Simulation summary

r²SCAN predicts that Zn32Ta15AsO72 (space group P3, no. 143) has a net magnetization of 0.00 μB/atom.
r²SCAN gives a Rb8Na16NbSb7Se32(101) slab (space group I-42m, no. 121) a surface energy per unit area of 0.26 J/m^2.
r²SCAN predicts that SmMnO3 (space group Pnma, no. 62) has a shear modulus μ of 76 GPa and an elastic modulus (E) of 198 GPa.
r²SCAN+rVV10 gives the (100) surface of Sr2ZnMoO6 (space group I4/m) a surface energy per unit area of 1.15 J/m^2.
r²SCAN+rVV10 gives VIn15Sb8P8 (space group C2) a mass density of 5.30 g/cm^3, an energy above the convex hull of competing phases of 80 meV/atom and a cohesive energy of the solid of 3.21 eV per atom.
an optimally tuned hybrid with spin-orbit coupling gives AlGeTe (space group R-3m, no. 166) a computed band-gap energy of 1.26 eV.
r²SCAN predicts that the neutral gallium vacancy in defect chalcopyrite MnGa2S4 (Ga-rich regime) has a formation energy of 4.30 eV.
r²SCAN predicts that Fe4Co8GaSi3 (space group R-3m, no. 166) has a mass density of 7.96 g/cm^3, an energy above the convex hull of competing phases of -3 meV/atom, a cohesive energy of the solid of 4.97 eV per atom and a total density of states (TDOS) at E_F of 0.15 per eV per atom.